compound & symmetry & theory & formation energy [eV/atom] \\
\hline
TaVB4 & P6/mmm & GGA-PBE & -0.70 \\